Calculated properties

compound, space group, case, method, remark, result
an O vacancy near the interface of amorphous Al2O3 on amorphous InGaZnO4, -, "0.6 Å into the amorphous Al2O3 from interface 1, total charge +1, reaction: H in the O vacancy → the vacancy + H on a nearby anion", hybrid DFT (HSE06), one path at one site in one model; may include a change elsewhere in the stack; not checked against measurements, Ea (forward) 1.56 eV
isolated system of one neutral krypton atom and one neutral platinum atom, -, "lowest electronic state found, interaction energy divided by the bare nuclear Coulomb repulsion", scalar-relativistic r²SCAN, not checked against measurements, φ(r = 0.8 Å) 0.0120; φ(r = 0.9 Å) 0.00828; φ(r = 1 Å) 0.00568
electron-attachment-induced cleavage of vapor-phase ZrHF₂ into neutral ZrHF and the atomic fluorine anion, -, -, ωB97M-V//ωB97X-D3(BJ), not checked against measurements, thermochemical onset at 0 K 3.60 eV
clean RuAl(110) surface, -, "surface Ru atom (bonded to 6 Al and 4 Ru, and to F of the adsorbate; level with the adsorbate-free surface's top heavy atom) beside reacted CF (split into C (on Al and Ru) and F (on Al and Ru)), surface concentration Γ = 1.00 nm⁻²", PBEsol ΔSCF on r²SCAN+rVV10 geometries, "its lab check passed, but had no case like this; its calibration, in a metal, may not carry over; other products may be lower", "Ru 3d5/2 binding energy (referenced to the Fermi level, calibrated to one measured line) 278.55 eV"
amorphous-state AlOF, -, "reaction Al(OCH3)3* → Al vacancy + Al(OCH3)3(g) at a top Al atom (originally bonded to 4 F and 2 O), rebuilt surface structure, A_cell = 1.39 nm²", HSE06-D3(BJ)//r²SCAN+rVV10, not checked against measurements; one site of one small amorphous model, desorption energy of the volatile etch product 6.36 eV
CH₂CNHCH* dissociation to CH₂CNHC* + H* at the (0001) surface of ruthenium, -, -, optB88-vdW//rev-vdW-DF2, not checked against measurements, ΔE of reaction with adsorbates at infinite separation -0.18 eV
"Si(111), with one Cl on each top Si atom", -, "etch step (*Si)3SiCl + H2O(g) + H2O(g) → (*Si)3Si(OH) + HCl(g) + H2O(g) (H2O replacing Cl, with a second H2O as the proton's relay), 1.15 nm² cell", RPBE//r²SCAN+rVV10, r2SCAN+rVV10 missed its lab check on barriers, "intrinsic activation energy (relative to the adsorbed reactant) 1.54 eV; ETS relative to the separated reactants 1.45 eV; reverse activation barrier relative to the adsorbed products 1.61 eV; overall energy barrier, desorption included (largest energy rise from any state to any later state) 1.71 eV"
F on O's site in amorphous InGaZnO4 of low density (4.75 g/cm³), -, "at an O site originally bonded to Zn at 1.95 Å, Zn at 2.00 Å, Zn at 2.05 Å, In at 2.06 Å, Fermi level at the conduction band minimum, against ½F2 and ½O2", HSE06 (relaxed in HSE06), a learned potential made the glass; not checked against measurements; one site in one model, formation energy in charge state +1 -1.05 eV; formation energy in charge state -1 0.65 eV
orthorhombic Ba₃Sn₅, #63, "structure optimized with r2SCAN, axes chosen so that c > a > b", r²SCAN + SOC, -, areal ballistic conductance for transport normal to the (001) plane 0.184 ×10¹⁵ S/m²; areal ballistic conductance for transport normal to the (100) plane 0.155 ×10¹⁵ S/m²; areal ballistic conductance for transport normal to the (010) plane 0.182 ×10¹⁵ S/m²; areal ballistic conductance for transport normal to the (110) plane 0.178 ×10¹⁵ S/m²; areal ballistic conductance for transport normal to the (101) plane 0.171 ×10¹⁵ S/m²; areal ballistic conductance for transport normal to the (011) plane 0.188 ×10¹⁵ S/m²
H-passivated Si(001)-(2×1) with −1.5% biaxial in-plane strain, -, "neutral As atom on Si's site, periodic surface cell, 2.29 nm²", rev-vdW-DF2//r²SCAN+rVV10, r2SCAN+rVV10 missed its lab check, "energy of the atom in the sixth layer relative to the ninth layer 0.01 eV; segregation energy from the ninth atomic layer to the top atomic layer, with that site's H gone to the gas as ½ H2 (negative if favourable) -0.87 eV"
"hydroxylated (111) surface of bixbyite-type In₂O₃, bearing 3.4 bridging OH groups per square nanometre", -, "reaction O-H* + Si2Cl6 → O-Si(SiCl3)Cl2* + HCl (first ligand exchange; SiCl3 = trichlorosilyl), periodic surface cell, 1.78 nm²", transition-state theory on rev-vdW-DF2//r²SCAN+rVV10, r2SCAN+rVV10 missed its lab check on barriers; other bonds change too, "base-10 logarithm of the per-site rate (s⁻¹, per free site) of barrier crossing from the gas at 1 Torr and 400 °C 4.3; log10 of the surface reaction rate constant in s⁻¹, starting from the adsorbed state, at 100 °C 6.4; log10 of the surface reaction rate constant in s⁻¹, starting from the adsorbed state, at 200 °C 7.6; log10 of the surface reaction rate constant in s⁻¹, starting from the adsorbed state, at 300 °C 8.3; log10 of the surface reaction rate constant in s⁻¹, starting from the adsorbed state, at 400 °C 8.8"
C2H6 adsorbed on Ni-terminated δ-Ni2Si(100) (axes b < a < c), -, -, detailed balance with unit sticking on r²SCAN+rVV10//rev-vdW-DF2, the same calculation in rev-vdW-DF2 missed its lab check on binding energies, common logarithm of the desorption rate coefficient k_des in s⁻¹ at 200 °C 9.9; common logarithm of the desorption rate coefficient k_des in s⁻¹ at 300 °C 10.7; common logarithm of the desorption rate coefficient k_des in s⁻¹ at 400 °C 11.2
zinc-blende SiGe, F-43m, "Rh on Si's site, an ordered alloy, net spin 1 μB at charge 0 and 0 μB at charge -1", DFT (r2SCAN), the same atoms are lower as another defect; such values missed their lab check, PL band width W(0 K) for hole capture by the -1 state 0.11 eV
alpha-gallium nitride, -, "complex of H in an interstitial position and the N vacancy (Hᵢ–V_N), spin magnetic moments of 0 and 1 μB in charge states +2 and +1, respectively", hybrid DFT (HSE06), one charge is never the lowest (negative U); such values missed their lab check, "ΔE_rel at q = +2, initial geometry q = +1 1.27 eV"
cubic ZnSe (zinc selenide), #216, "(110) facet, 18.0 Å thick slab, relaxed (1×1) surface cell, cleaved between planes 2.00 Å apart, both surfaces terminated by Zn and Se, Zn atom 2.07 Å below the topmost atom", DFT (r2SCAN), -, outward relaxation relative to the bulk-terminated position 0.10 Å; in-plane displacement from the bulk position 0.03 Å; Bader effective charge Q 0.80 e; nearest Zn–Se separation 2.436 Å
stepped Mo(110) with a single Mo adatom and a close-packed step having Ru at every second edge position, -, -, transition-state theory on r²SCAN+rVV10, this method missed its lab check on barriers; the slab's magnetism may be an artefact; the added element's arrangement is assumed, hop-over (roll-over) step-descent rate per path at 25 °C 1.4e-06 s⁻¹; hop-over (roll-over) step-descent rate per path at 100 °C 0.0066 s⁻¹; hop-over (roll-over) step-descent rate per path at 250 °C 98 s⁻¹; hop-over (roll-over) step-descent rate per path at 400 °C 20000 s⁻¹
orthorhombic TiSi₂ (titanium disilicide), #63, no deviation from stoichiometry, PBEsol + transition-state theory with r²SCAN vibrations, the same calculation in r2SCAN missed its lab check on diffusion in compounds; leaves out a mechanism that could be faster; a lower path may exist, "diffusion activation energy Q of Ti along [100] for net transport, not tracer diffusion, at 300 °C 4.37 eV; log10 D_Ti (cm²/s) at 100 °C, ∥ a, net transport, not tracer -58.4; log10 D_Ti (cm²/s) at 300 °C, ∥ a, net transport, not tracer -37.8; log10 D_Ti (cm²/s) at 400 °C, ∥ a, net transport, not tracer -32.1"
gas-phase reaction V(OEt)4 → V(OH)(OEt)3 + C2H4, -, -, PBE0-D3(BJ), -, "size of the imaginary frequency along the reaction coordinate at the transition state 1797 cm^-1; breaking C-H bond length in the transition state 1.324 Å; breaking O-C bond length in the transition state 2.016 Å; interatomic distance between oxygen and hydrogen in the transition state, for the bond that forms 1.342 Å"
gaseous SiH3(SH)⁻, -, "doublet, anion of: (sulfanyl)silane", ωB97X-D3(BJ), the ion is at best metastable, length of the shortest bond between central Si and ligand H 1.505 Å; center-to-ligand d_max(Si–H) 1.565 Å; distance between Si and S 2.482 Å; θ_min(H–Si–H) 98 deg; largest H–Si–H bond angle 105 deg; minimum bond angle θ(H–Si–S) 90 deg
the gas-phase dissociative ionization e⁻ + Se(vinyl)Cl → Se(vinyl)⁺ (rearranged) + Cl + 2 e⁻, -, -, CCSD(T)//ωB97X-D3(BJ), not checked against measurements; a ground state's spin is unsure, thermochemical onset at 0 K 10.96 eV
wurtzite AlN, P63mc, "C on N's site next to a vacancy of N, charge +1, spin 1/2, about Cs symmetry, nucleus: Al with 4 N at 1.87 to 1.91 Å, 2.98 Å from the atom with the most spin, mean of 2 alike", PBEsol on HSE06 geometries, "the sign means little, as η is near 1", ²⁷Al nuclear quadrupole coupling constant (NQCC) -2.95 MHz
amorphous In-Ga-Zn oxide (In:Ga:Zn = 2:1:3), -, "In atom (bonded to 4 O; to 5 O without the defect; 2.53 Å from the defect) at an O vacancy holding two H (charge +2; as one H on metal and a hydroxyl; the missing O was bonded to 1 In and 3 Zn; nearest metals Zn at 1.7 Å, Zn at 2.2 Å, Zn at 2.2 Å, In at 2.5 Å and Zn at 3.0 Å)", DFT (r2SCAN), "not checked against measurements; a learned potential made the glass; without the cell's charged background, about 0.2 eV higher per unit of positive charge; with the core hole its sign may differ", initial-state indium 1s core-electron binding energy minus its mean value in the film without defects 0.31 eV; initial-state chemical shift of the In 1s XPS binding energy from the same atom's defect-free value 0.41 eV
orthorhombic Ru₂Si, #62, "Ru interstitial (Ruᵢ), (Ru-Ru)_Ru dumbbell interstitial, ~⟨010⟩ orientation", RPBE + dilute-defect thermodynamics, not checked against measurements, effective formation energy at 300 °C in the stoichiometric crystal 3.99 eV; effective formation energy at 300 °C with 0.2 at.% excess Ru 3.66 eV; effective formation energy at 300 °C with 0.2 at.% excess Si 4.32 eV
Al(111) + 4.8 F/nm² (adsorbed on the bare surface), -, "removal of one surface atom as AlF3(g), 0.83 nm^2 surface supercell", RPBE//r²SCAN+rVV10, "not checked against measurements; a rebuilt layer, which a real surface needn't reach; an upper bound", "ΔE_rem (minimum over sites found, any ligands supplied by the surface) 1.14 eV"